Q: What does r2SCAN give for Nd2FeIrO6 in P21/c, no. 14 (remark: 4f moments left out)?
A: The net magnetic moment μ is 0.0 μB/atom.

Task: estimate the r2SCAN result for Zn3GaN3 in Pnma, no. 62.
Answer: net magnetic moment μ 0.0 μB/atom

Task: estimate the r2SCAN result for La2WO5 in Pmmm, no. 47.
Answer: net magnetic moment μ 0.0 μB/atom

Task: estimate the r2SCAN result for K3PbTi2(CN2)6 in R3, no. 146 (remark: the magnetic order is undecided).
Answer: net magnetic moment μ 0.0 μB/atom

Task: estimate the r2SCAN result for FeB2 in I41/amd, no. 141.
Answer: net magnetic moment μ 1.0 μB/atom

Q: What does r²SCAN+U give for ZnCr2O4 in Fd-3m?
A: The net magnetic moment μ is 0.0 μB/atom.

Task: estimate the r²SCAN+U result for Co3MnO4 in Pmn21, no. 31 (remark: the magnetic order is undecided).
Answer: net magnetic moment μ 0.0 μB/atom

Task: estimate the r2SCAN result for In3Ti2N5 in P1, no. 1.
Answer: net magnetic moment μ 0.0 μB/atom

Q: What does r2SCAN give for Ba2Fe3PdGe4 in P42/mcm, no. 132?
A: The net magnetic moment μ is 0.0 μB/atom.

Q: What does r2SCAN give for MnCo2Pt in Fm-3m, no. 225?
A: The net magnetic moment μ is 2.0 μB/atom.

Task: estimate the r2SCAN result for Zn3PtO5 in P63/mmc.
Answer: net magnetic moment μ 0.0 μB/atom

Task: estimate the r2SCAN result for V3Ni2Ge in Fd-3m, no. 227.
Answer: net magnetic moment μ 0.9 μB/atom